DFT results

hydroxylated (101) face of α-cristobalite SiO2 with 4.9 OH nm⁻² present as single silanols, band of the bend of OH bonded to Si (mixed with the motion of the slab's own bonds; the lower in wavenumber of 2 such; one mode per cell) at the reacting site after the step Ru(chd)(CO)3 → Ru(chd)(CO)2* + CO (chd = 1,3-cyclohexadiene), simulation cell of 1.6 nm²
functional: r2SCAN+rVV10
remark: not checked against measurements; the product may have lower forms
IIR per cell (E ⊥ surface): 29 km/mol